[DFT-r2SCAN] Al₅Ir₆Si [Cmmm]: formation energy = -0.89 eV per atom
[PET-MAD-S 1.6 (machine-learned potential)] Mo₄Ti [I4/m]: formation energy = -0.14 eV per atom
[DFT-PBEsol] Bi₂Ag₄LiCs [P3m1]: formation energy = -0.09 eV per atom
[DFT-HSE06] PtFe₃ [P2/m] (remark: doubtful: it includes the strain energy of another functional's geometry): formation energy = -0.26 eV per atom
[DFT-PBEsol] VCu [P4/mmm]: formation energy = 0.12 eV per atom
[DFT-PBEsol] Sb₃Al₂P₃As₂ [R3m]: formation energy = 0.01 eV per atom
[DFT (LDA)] SnBa [R3̄m] (remark: doubtful: it includes the strain energy of another functional's geometry): formation energy = -0.33 eV per atom
[AM05] PuRu3B2 [P6/mmm]: formation energy = -0.46 eV per atom
[DFT-PBEsol] PtCu8 [I4/mmm]: formation energy = -0.06 eV per atom
[DFT-PBEsol] HgKF₃ [Pm3̄m]: formation energy = -1.92 eV per atom
[DFT-PBEsol] SrCuSeF [P4/nmm]: formation energy = -2.06 eV per atom
[DFT-r2SCAN] Sn₈TlAlZn₆Ba₄ [I4̄2m]: formation energy = -0.44 eV per atom
[WC] Al₂Nb₃ [P4/mbm] (remark: doubtful: it includes the strain energy of another functional's geometry): formation energy = -0.25 eV per atom
[r2SCAN+D3(BJ)] SnWS₄ [Pmmn]: formation energy = -0.43 eV per atom
[DFT-HSE06] AlCu₂Mo [P4/mmm]: formation energy = 0.03 eV per atom
[MS-B86bl] ScPdNiGa [F-43m]: formation energy = -0.71 eV per atom
[BLYP] Cu₂CoO₃ [Cmmm] (remark: not the ground state; doubtful: it includes the strain energy of another functional's geometry): formation energy = -0.40 eV per atom
[DFT-PBEsol] Fe4Pt3Pd [C2/m]: formation energy = -0.16 eV per atom
[DFT-PBEsol] Ga₃Ni₄Mg [R3̄m]: formation energy = -0.40 eV per atom
[DFT-PBEsol] Ga₂B₃N₃P₂ [I4̄m2] (remark: doubtful: it relaxed to a cell whose proportions differ from the given one's by over 8%): formation energy = -0.24 eV per atom
[rev-vdW-DF2] Pt₂VSSe₅ [Cm]: formation energy = -0.47 eV per atom
[MS0] RhLuH₆ [R3̄m]: formation energy = -0.39 eV per atom
[optPBE-vdW] C₅H₄N₂Se₂ [P2₁/m]: formation energy = 0.10 eV per atom
[DFT-r2SCAN] GaPt₂Pu₂ [P4/mbm] (remark: not the ground state): formation energy = -0.95 eV per atom
[MACE-MPA-0 (machine-learned potential)] PbMg₄ [P3̄m1]: formation energy = 0.02 eV per atom
[DFT-PBEsol] NbHf₄N₄ [I4/m]: formation energy = -1.74 eV per atom
[DFT-PBEsol] zinc(II) selenide (ZnSe) [P6₃/mmc]: formation energy = -0.40 eV per atom [measured: ZnSe (F-43m): formation enthalpy = -159.1 kJ/mol (298 K)]
[DFT-r2SCAN] Al₂Ga₂NAs₃ [P3m1]: formation energy = -0.41 eV per atom
[rev-vdW-DF2] ZrHfS₃Se [Cm]: formation energy = -1.63 eV per atom
[DFT-PBEsol] cesium hexabromobismuthate(III) (Cs₃BiBr₆) [Fm3̄m]: formation energy = -1.49 eV per atom
[DFT-PBEsol] BaHOBr [P6₃mc]: formation energy = -2.11 eV per atom
[vdW-DF-C09] ScBi3Sb2Se9 [P3m1] (remark: doubtful: it includes the strain energy of another functional's geometry): formation energy = -0.57 eV per atom